Computed values

- petříčekite (CuSe2): GGA-PBE electronic density of states near the Fermi level (within about 0.2 eV) 0.476 states/eV per atom
- AgTi (space group I41/amd): optB88-vdW magnetization M 0.73 μB per atom